DFT results

Calculations on Ti on Al's site in wurtzite AlN in P63mc (charge -1, 2 unpaired electrons) with r2SCAN yield a displacement of Ti from the lattice site of 0.23 Å.